VFeGa (I4mm), (110) surface, 10.0 Å film; DFT-r2SCAN; DOS near EF (about ±0.2 eV): 0.857 states/eV per atom
Pt5Cu (P4/mmm), neutral V_Cu center, 24-atom cell; r²SCAN+D3(BJ); DOS near EF (about ±0.4 eV): 1.324 states/eV per atom
AgSn5Sb4 (I4/mmm), (100) face, 6.0 Å film; DFT-r2SCAN; DOS near EF (about ±0.2 eV): 0.342 states/eV per atom
Sc5Ru4In (P4/mmm), (101) face, 9.4 Å film; DFT-r2SCAN; surface energy σ: 2.1 J/m2
ScCu6O8 (Fm-3m), neutral V_Cu center, 30-atom cell, from the pure elements; MACE-MPA-0 (machine-learned potential); formation enthalpy: 1.8 eV
LiLuSTe (P3m1); r²SCAN+D3(BJ)+SOC; enthalpy of formation: -1.8 eV atom⁻¹
VCo3Ga2 (P4/mmm); DFT-PBEsol; K0: 216 GPa
Mn2V3O8 (C2/m); DFT-r2SCAN (remark: doubtful: the average over energy may be far from the value at the Fermi level itself, and can even change the other way); DOS near EF (about ±0.4 eV): 0.295 states/eV per atom
Pb2SSe (P4/nmm), (101) surface, 12.3 Å film; DFT (LDA) (remark: doubtful: it includes the strain energy of another functional's geometry); surface energy σ: 0.5 J/m2
Ba2SrCa (F-43m); PET-MAD-S 1.6 (machine-learned potential); enthalpy of formation: 0.0 eV atom⁻¹
MgCd4S5 (R3m), (11-20) face, 4.1 Å film; DFT-HSE06; ionization potential (IP): 6.7 eV
Au3Cu2 (I4/mmm), (110) face, 8.0 Å film; BEEF-vdW (remark: doubtful: it includes the strain energy of another functional's geometry); surface energy σ: 1.0 J/m2; vs measured: Cu0.4Au0.6 (alloy): mean surface energy 0.91 J/m² (1123 K)
PdPtGe (P63mc), (10-10) surface, 14.2 Å film; HSE03; electron work function: 4.7 eV
Zr5Al (P-62m); PET-OMAD-S (machine-learned potential); G_VRH: 45.33 GPa; VRH-averaged elastic modulus E: 117.4 GPa; second-order elastic constant C11: 153.2 GPa; second-order elastic constant C12: 59.32 GPa; second-order elastic constant C13: 67.00 GPa; second-order elastic constant C33: 166.0 GPa
MgScZnIn (F-43m), (110) face, 7.2 Å film; DFT-r2SCAN; mean nearest-neighbor separation: 2.916 angstrom; separation of the film's two opposite outermost atomic planes: 5.413 angstrom; separation of the closest pair of atoms: 2.857 angstrom
pyrite-type plumbic oxide, Mn_Pb center, 1 in 8; DFT-PBEsol; substitutional energy: -1.5 eV
AuAl7 (Fm-3m), In_Al center (next to 12 Al), 1 in 56; r²SCAN+rVV10 (remark: doubtful); DOS near EF (about ±0.4 eV): 0.340 states/eV per atom
Zr2TiCu (P4/mmm); DFT-PBEsol; volume: 18 A^3/atom
RuIrS4 (P2_1/c); DFT-HSE06; calculated bandgap energy: 0.0 eV
Ti2Pd2InGa (P-6m2), Zr_Ti center, 1 in 12; rev-vdW-DF2 (remark: doubtful: it includes the strain energy of another functional's geometry); substitutional energy: -0.3 eV
TiSiC2 (P-4m2), (100) face, 7.9 Å film; DFT-HSE06; calculated minimum direct band gap: 1.333 eV
Ta5Ru3 (P4/mmm); DFT-PBEsol; lowest zone-center optical phonon frequency (negative if imaginary): 61.47 1/cm
Mg3WPt12 (P4/mmm), neutral V_Pt center (site 2 of 5), 32-atom cell; DFT-r2SCAN; average outward movement of the atoms coordinating the defect site: -0.064 angstrom; largest atomic shift in the host crystal: 0.102 angstrom
MnAl4 (I4/m), (110) face, 4.4 Å film; TASK; net magnetic moment μ: 0.7 μ_B/atom